DFT results

According to RPBE//r²SCAN+rVV10, the reaction O-H* + Cu(dmap)2 → O-Cu(dmap)* + Hdmap (first ligand exchange; dmap = 1-dimethylamino-2-propoxo) on OH-terminated α-cristobalite SiO₂(101), 4.9 single SiOH/nm² (in-plane supercell area 1.63 nm²) (remark: r2SCAN+rVV10 missed its lab check on barriers) has an activation barrier (from the adsorbed state) of 0.22 eV, a transition-state energy (relative to the separated reactants) of 0.03 eV, a reverse barrier (from the adsorbed products) of -0.02 eV and an overall barrier (largest rise from any state to a later one, desorption included) of 0.24 eV.

At the rev-vdW-DF2//r²SCAN+rVV10 level, the etch step (*Si)2(*SiH)Si(OH) + HF(g) → (*Si)(*SiH)SiF(OH) + *SiH (HF breaking the Si-Si back bond) on OH/H-terminated Si(100)-(2×1), one OH and one H per dimer, with the OH groups all on one side of the row (1.18 nm² slab cell) (remark: r2SCAN+rVV10 missed its lab check on barriers) shows an activation barrier (from the adsorbed state) of 1.70 eV, a transition-state energy (relative to the separated reactants) of 1.01 eV and a reverse barrier of 1.78 eV.